{"compound": "α-quartz SiO2", "space_group": "P3221", "system": "B on Si's site next to Sn on Si's site, charge 0, spin 1/2, about C1 symmetry, nucleus: Sn with 4 O at 1.90 to 1.97 Å, part of the defect, 1.97 Å from the atom with the most spin", "method": "HSE06", "remark": "the isotropic part lacks core polarization", "A(¹¹⁹Sn) principal value (smallest in magnitude) [MHz]": 190, "intermediate-magnitude principal component of the tin-119 hyperfine interaction [MHz]": 212, "largest-magnitude principal value of the ¹¹⁹Sn hyperfine tensor [MHz]": 227}
{"compound": "tetragonal rutile SnO₂", "system": "point defect V(O), charge +1, spin 1/2, about C2v symmetry, nucleus: Sn with 6 O at 2.05 to 2.09 Å, 4.82 Å from the atom with the most spin, mean of 4 alike", "method": "HSE06", "remark": "the isotropic part lacks core polarization", "A(¹¹⁹Sn) principal value (smallest in magnitude) [MHz]": -130, "intermediate-magnitude principal component of the tin-119 hyperfine interaction [MHz]": -130, "largest-magnitude principal value of the ¹¹⁹Sn hyperfine tensor [MHz]": -132}